Simulation summary

| Formula | Symmetry | Case | Method | Remark | Result |
|---|---|---|---|---|---|
| α-cristobalite SiO$_2$(101) with a single-silanol density of 4.9 nm⁻² | - | band of the symmetric C-H stretch of CH3 bonded to C (one mode per cell) at the reacting site after the step O-H* + SiMe3(OEt) → O-SiMe2(OEt)* + CH4, slab model with a cell area of 1.6 nm² | PBEsol | the product may have lower forms | mean length of the stretching bonds 1.102 Å |
| MoP | P-6m2, hexagonal | Ga diffusion via vacancies, substituting for P, as a complex with a vacant P site | PBEsol on r2SCAN geometries | not checked against measurements | solute-vacancy binding energy (positive if they attract) -0.01 eV |
| SiH$_2$I$_2$(ad) → SiHI$_2$(ad) + H(ad) on Ni/Si-terminated NiSi(111) precovered with 5.2 × 10¹⁴ I atoms/cm² | - | periodic surface cell of 1.16 square nanometres | harmonic transition-state theory on RPBE//rev-vdW-DF2 | it may split as it lands; the layer rearranges into a higher form than its reference, and a lower one may exist; the reactant is unbound in this method, so this means little | log10 of the forward rate constant in s⁻¹ (200 °C) -5.1; log10 of the forward rate constant in s⁻¹ (300 °C) -2.1; log10 of the forward rate constant in s⁻¹ (400 °C) 0.1 |
| Hf-N cleavage by aqueous HF$_2$⁻ etchant on surface-oxidized Hf nitride (surface cluster model Hf(OH)$_3$-NH$_2$) | - | 3 additional explicit waters, etchant concentration 1 mol/L, via initial coordination of the entering group to the metal | ωB97M-V/C-PCM//B3LYP-D4 | this method missed its lab check; includes the metal's uptake of water; the metal may hold too few waters | Gibbs energy of the reactant complex relative to the separated reactants (25 °C) -124.4 kJ/mol; Gibbs energy of the first transition state relative to the separated reactants (Hf-F forms, 25 °C) -88.4 kJ/mol; Gibbs energy of the first intermediate relative to the separated reactants (with the bond whole and a new group other than water on the metal, 25 °C) -170.1 kJ/mol; Gibbs energy of the second transition state relative to the separated reactants (Hf-F forms, 25 °C) -137.3 kJ/mol; Gibbs energy of the second intermediate relative to the separated reactants (with the bond whole and a new group other than water on the metal, 25 °C) -210.3 kJ/mol; Gibbs energy of the third transition state relative to the separated reactants (Hf-N breaks, 25 °C) -145.3 kJ/mol |
| glassy Hf$_2$Si$_2$O$_5$N$_2$ | - | reaction Si-O + HBr → Si-Br + H-O of one molecule with one Si-O bond, single site chosen for a low-energy transition state: bond length 1.61 Å, Si under attack with 3 O and 1 N neighbors, departing O with 2 Si neighbors and a bond angle of 176° | r2SCAN+rVV10 | a learned potential made the glass; the attacked bond doesn't fully break | zero-point correction to the transition-state energy (relative to the free gas and the empty glass) 0.00 eV |
| gas-phase oxidative addition Ir(MeC(NMe)2)(CO)$_2$ + N$_2$H$_4$ → Ir(MeC(NMe)2)(NH$_2$)$_2$(CO)$_2$ | - | Me-amd: N,N'-dimethylacetamidinate | ωB97X-D3(BJ) | - | N-N distance (broken bond, in the product) 2.86 Å; N-N Mayer bond order (broken bond, in the product) 0.00; Ir-N distance (shorter new bond in the product) 2.05 Å; Ir-N Mayer bond order (shorter new bond in the product) 0.82; Ir-N distance (longer new bond in the product) 2.06 Å; Ir-N Mayer bond order (longer new bond in the product) 0.84 |
| gaseous BMe3(NHMe2) | - | name: (dimethylamine)trimethylboron | ωB97X-D3(BJ) | - | B-C distance (center to ligand) 1.628 Å; B-N distance 1.707 Å; smallest C-B-C angle 111 degrees; largest C-B-C angle 113 degrees; smallest C-B-N angle 105 degrees; largest C-B-N angle 108 degrees |
| hydroxylated monoclinic HfO$_2$(-111) surface (2.3 terminal OH/nm², 2.3 bridging OH/nm²) | - | surface O atom (bonded to 2 Hf, and to Ta of the adsorbate; 0.6 Å below the adsorbate-free surface's top heavy atom) beside the adsorbed product of the step O-Ta(NMe2)4* + H2O → O-Ta(NMe2)3(OH)* + HNMe2 (earlier: Ta(NMe2)5 binds at O-H and loses NMe2 as HNMe2), surface coverage 0.76 nm⁻² | HSE06 ΔSCF on r2SCAN+rVV10 geometries | its lab check passed, but had no case like this; the product may have lower forms | core-level O 1s binding energy (from the vacuum level of the adsorbate-free surface, calibrated to one measured line) 535.15 eV; core-level O 1s binding-energy shift (relative to the substrate's own line) -0.05 eV |
| gas-phase reaction e + AsCl$_2$(NiPr$_2$) → AsCl(NiPr$_2$) + Cl⁺ + 2e | - | - | ωB97M-V//ωB97X-D3(BJ) | not checked against measurements | thermochemical threshold energy at 0 K 16.33 eV |
| Sr/Si co-substituted AlN in the layered hexagonal phase, kept flat, with cation-site fractions of 8.33% and 8.33%, respectively | - | stress-free, Al$_{40}$Sr$_4$Si$_4$N$_{48}$ SQS supercell, one configuration | r2SCAN+rVV10 | - | volume per cation site 20.80 Å³; c/a ratio 1.265 |
| cleavage of Si$_2$Cl$_6$* into SiCl$_2$SiCl$_3$* + Cl* on a δ-Ni$_2$Si(100) slab (cell axes b < a < c) terminated by Ni and pre-covered by 13.4 Si per nm² | - | periodic surface cell of 1.05 square nanometres | harmonic transition-state theory on r2SCAN+rVV10//rev-vdW-DF2 | the same calculation in rev-vdW-DF2 missed its lab check on clean surfaces' barriers; the saddle is mainly another motion than the bond's breaking; may be too fast, as any rise to the separated fragments isn't counted | log10 of the forward rate constant in s⁻¹ (200 °C) 6.7; log10 of the forward rate constant in s⁻¹ (300 °C) 7.6; log10 of the forward rate constant in s⁻¹ (400 °C) 8.3; log10 of the reaction probability per collision from the gas (300 °C) -4.5 |
| W on Hf's site beside a vacancy of S in free-standing monolayer 1T-HfS2 | - | - | HSE06 | depends on the cell's size; not checked against measurements | binding energy (positive if they attract) (between neutral defects) 1.03 eV |
| tetragonal SrTiO$_3$ | - | $\mathrm{Mn_{Ti}}$ defect, N↑ − N↓ equivalent to 4 μB at q = -1 and 5 μB at q = -2 | DD-r2SCAN | depends on the cell's size; may include a distortion of the host itself; from an extrapolated curve; such barriers missed their lab check, and real ones can be far lower | classical capture barrier from the configuration-coordinate curves (electron capture at charge -1) 0.05 eV; Marcus capture barrier (electron capture at charge -1) 0.04 eV; classical capture barrier from the configuration-coordinate curves (hole capture at charge -2) 0.57 eV; Marcus capture barrier (hole capture at charge -2) 0.49 eV |
| NH$_2$- and H-covered (10-10) face of GaN (one NH$_2$ on each topmost gallium, one H on each topmost nitrogen) | - | etch step *Ga + *NH2 + HF(g) + HF(g) → *Ga-F + HF(g) + NH3(g) (HF turning NH2 into NH3, with a second HF as the proton's relay), lateral cell size: 0.99 nm² | r2SCAN+rVV10 | - | length of the new Ga-F bond in the product 1.82 Å |
| Zn on Al's site near the interface of amorphous Al2O3 on amorphous In3GaZn2O8 | - | 1.2 Å into the amorphous Al2O3 from interface 2, at a site bonded to 4 O | HSE06 | one site in one model | net spin moment (charge state +1) 0.00 μB; length of the Zn atom's shortest bond, to O (charge state +1) 1.881 Å; intrinsic atomic orbital (IAO) charge of the Zn atom (charge state +1) 1.53 e |
| the transition state of the gas-phase ligand exchange TaI5 + GeH4 → TaHI4 + GeH3I | - | singlet path | ωB97X-D3(BJ) | - | Ta-I distance (breaking bond) 2.85 Å; Ta-I Mayer bond order (breaking bond) 0.71; Ge-H distance (breaking bond) 1.81 Å; Ge-H Mayer bond order (breaking bond) 0.30; Ta-H distance (forming bond) 1.81 Å; Ta-H Mayer bond order (forming bond) 0.55 |
| wurtzite BeO | P6$_3$mc, hexagonal | $\mathrm{F_{O}}$ defect, total magnetization (μB): 1 for q = -2, 0 for q = -3, metastable minimum for q = -2 | HSE06 | it has rearranged away from the named sites; one charge is never the lowest (negative U); one vibration describes it poorly; such values missed their lab check | Huang Rhys factor (charge -2, from the geometry of charge -3) 43; effective phonon energy (charge -2, along the -2/-3 configuration coordinate) 48 meV; Huang Rhys factor (charge -3, from the geometry of charge -2) 37; effective phonon energy (charge -3, along the -2/-3 configuration coordinate) 48 meV; emission width at 0 K (hole capture at charge -3) 0.64 eV |
| amorphous indium gallium zinc oxide with an atomic ratio of In:Ga:Zn = 1:3:2 | - | metal atom (of those within 4 Å) whose 1s level changes most at interstitial H (charge +1) | r2SCAN | such values missed their lab check, which had only other elements; a learned potential made the glass; some sites include a lasting rearrangement of the glass | size of the quadrupole coupling C_Q of ¹¹⁵In (mean over 5 sites where that is In) 220 MHz; size of the quadrupole coupling C_Q of ¹¹⁵In (lowest of 5 sites where that is In) 112 MHz; size of the quadrupole coupling C_Q of ¹¹⁵In (highest of 5 sites where that is In) 291 MHz; scatter (1σ) of the size of the quadrupole coupling C_Q of ¹¹⁵In (over 5 sites where that is In) 77 MHz |
| wurtzite Zn$_{0.67}$Mg$_{0.33}$O(0001) thin-film capacitor with its top and bottom Rh(111) electrodes shorted together | - | MFM stack with abrupt interfaces, single-domain FE of 8 cation layers, lower-fraction cation in ordered zigzag chains, FCC rhodium strained to the FE lattice | r2SCAN+rVV10 | not checked against measurements | out-of-plane strain in the film's middle (relative to the bulk at the same in-plane lattice) 0.1 %; mean out-of-plane polar cation-anion offset in the bulk 0.61 Å |
| initially bare MgO(100) with 5.7 × 10¹⁴ O cm⁻² replaced by S | - | reaction O(surface) + 1/2 S2(g) → S(surface) + 1/2 O2(g), in-plane supercell area: 1.41 nm2 | r2SCAN+rVV10 | not checked against measurements; a rebuilt layer, which a real surface needn't reach | mean reaction energy (from zero up to this coverage) 2.39 eV |
| Ir(PF$_3$) adsorbed on an IrSi(011) slab (axes b < a < c), Si-terminated and precovered with 10.2 P per nm² | - | periodic surface cell of 1.57 square nanometres | r2SCAN+rVV10//rev-vdW-DF2 | the same calculation in rev-vdW-DF2 missed its lab check on clean surfaces | formation energy (against Ir(s), HF(g), PH3(g) and H2(g)) -3.17 eV; change in adsorption energy from the clean surface (positive if weaker) -0.41 eV |
| adsorbate-free rutile-type SnO$_2$(110) | - | ordered monolayer of the sulfonic acid C8H18O3S (R-SO3H → RSO3* + H*, R = octyl, H* on a surface anion), molecules packed at 2.33 per nm², 1 to a cell | rev-vdW-DF2 | sensitive to the slab's thickness | number of gauche bonds in the tails 0 per cell; mean number of bonds to the surface 2 per molecule; mean bond length from the molecule's O to the surface's Sn 2.17 Å |
| adsorbed SiH$_2$F$_2$ on the silicon-terminated (210) surface of HfSi (indexed with b < c < a) | - | - | rev-vdW-DF2 | this method missed its lab check; some starts fell apart, so it may be short-lived | adsorption energy (negative if bound) -1.35 eV; formation energy (against HF(g), SiH4(g) and H2(g)) -3.83 eV |
| hcp Ru (10-13)[1-210] symmetrical tilt grain boundary containing Sn | - | substitutional solute on the Ru site, 1.5 atoms nm⁻² | PBEsol + Landauer transport | the same calculation in r2SCAN missed its lab check on pure metals' clean boundaries; may not be converged | specific resistance added to the clean boundary's 0.122 fΩ m²; specific resistance 0.442 fΩ m²; mean electron reflection probability 43.6 %; Landauer conductance per area 0.9877 ×10¹⁵ S/m² |
| vacuum-separated ZrO$_2$ (-111) slab containing 6 cation layers and constructed from the monoclinic structure (space group P21/c) | - | with 2 H2O taken up on each face, doped with 1 La for Zr and 1 interstitial H per 44 Å² cell, dopants in the middle layers | one-shot HSE06 on r2SCAN+rVV10 orbitals and geometries | not checked against measurements; sensitive to the arrangement of H; the k-mesh can miss a band edge | ionisation energy (face with the higher vacuum level) 7.40 eV; ionisation energy (face with the lower vacuum level) 7.04 eV; electron affinity (face with the higher vacuum level) 2.27 eV; electron affinity (face with the lower vacuum level) 1.91 eV; calculated band gap (counting any surface states) 5.13 eV |
| lone Ta atom adsorbed on Al(111) with both in-plane lattice constants expanded by 3% | - | - | PBEsol | not checked against measurements | hopping diffusion barrier in the easiest direction 0.460 eV; barrier for exchange with a surface atom 0.126 eV |
| amorphous ternary oxide containing indium and zinc in a mole ratio of 2 to 1 | - | In atom (bonded to 5 O; 2.54 Å from the defect) at an O vacancy (charge 0; the missing O was bonded to 3 In; nearest metals In at 1.9 Å, In at 2.0 Å, In at 2.5 Å, Zn at 3.0 Å and Zn at 3.1 Å) | r2SCAN | not checked against measurements; a learned potential made the glass; with the core hole its sign may differ | initial-state In 1s binding-energy shift (relative to its element's mean in the defect-free film) 0.31 eV; initial-state In 1s binding-energy shift (relative to the same atom without the defect) 0.15 eV |
| short-circuited Ru(0001)/Hf$_{0.5}$Zr$_{0.5}$O$_2$(111)/Ru(0001) capacitor with a polar Pca2_1 film | - | 6 cation planes thick, ordered alloy, hcp Ru strained to fit the film, abrupt single-domain model, polarization counted from cubic fluorite, with V in place of all the outermost cations and 1/2 O added for each outermost cation at its top interface, polarized away from the top interface | LDA on r2SCAN+rVV10 geometries | not checked against measurements; sensitive to spin | out-of-plane electric field in the film (negative if it opposes the polarization) -0.3 MV/cm |
| amorphous In-Ga-Zn oxide (In:Ga:Zn = 1:1:2) | - | O atom (bonded to 1 In, 1 Ga and 1 Zn at 1.81 to 2.15 Å), defect-free, quenched sample 7 | r2SCAN with semicore states | such values missed their lab check; a learned potential made the glass | quadrupole coupling C_Q of ¹⁷O 4.42 MHz |
| aqueous-phase ligand exchange [Cd(C$_3$H$_2$O$_4$)(H$_2$O)$_6$] + C$_3$H$_2$O$_4$²⁻ → [Cd(C$_3$H$_2$O$_4$)$_2$(H$_2$O)$_3$]²⁻ + 3 H$_2$O | - | ligand, in any protonation state: malonate | LC-ωPBE-D3(BJ)/SMD//B3LYP-D4 with no outer waters | the same calculation in ωB97M-V/SMD missed its lab check; the method's mean absolute error on like measurements is 10.4 log units | log10 of the binding constant at 25 °C 11.6 |
| Mg/Nb-substituted SrZrO$_3$ in the perovskite structure (1 Zr-site Mg and 2 Zr-site Nb per 8 f.u.) | - | most stable configuration found, fully relaxed, P-1 symmetry, pseudocubic a ≤ b ≤ c | PBEsol | not checked against measurements | lattice constant a 4.047 Å; lattice constant b 4.049 Å; lattice constant c 4.058 Å; volume per formula unit 66.50 Å³; mean bond angle at the anions that join octahedra 157.5 degrees; largest deviation of a cell angle from 90° 0.3 degrees |
| Nb$_4$N$_3$ | I4/mmm, tetragonal | La solute, rich limits from the elemental reference phases or the onset of spontaneous vacancy formation, neglecting secondary compound phases | optB86b-vdW on r2SCAN geometries | the same calculation in r2SCAN missed its lab check | equilibrium activation energy of diffusion by Nb vacancies, from its most stable site (Nb-rich) 5.16 eV; equilibrium activation energy of diffusion by Nb vacancies, from its most stable site (N-rich) 3.15 eV |